DFT results

Task: estimate the DFT-PBE result for a two-dimensional structure of platinum ditelluride (PtTe2) (+2.25% uniaxial strain along a shortest lattice vector).
Answer: computed band gap 0.67 eV

Q: What does DFT-PBE give for Mg5In (R32, no. 155)?
A: The enthalpy of formation is -0.04 eV/atom.

Task: estimate the DFT-PBE result for FePtNi2 (Pmm2, no. 25) (-4.5% biaxial strain in the (001) plane).
Answer: distance from iron to the furthest atom in its first coordination sphere 2.737 Å and out-of-plane strain ε⊥ for the (001) orientation 5.124 %

Task: estimate the DFT-HSE06 result for H4FeMnO4 (P2/m, no. 10) (remark: not the ground state).
Answer: computed band gap 2.48 eV

Task: estimate the revTPSS result for Sc2BGe2 (I4/mmm, no. 139).
Answer: cell volume per atom 18.4 Å3/atom

Task: estimate the r2SCAN+SOC result for magnesia (MgO) (P4/mmm, no. 123).
Answer: electron effective mass 0.41 m₀

Task: estimate the DFT (LDA) result for TaWMo2Te8 (P3m1, no. 156) (remark: doubtful: it includes the strain energy of another functional's geometry).
Answer: enthalpy of formation -0.19 eV/atom

Q: What does AM05 give for B2 MgAu (Pm-3m, no. 221) (at 10 GPa)?
A: The density of states within about 0.2 eV of the Fermi energy is 0.260 states/eV per atom and the average Fermi velocity is 13.93 10⁵ m/s.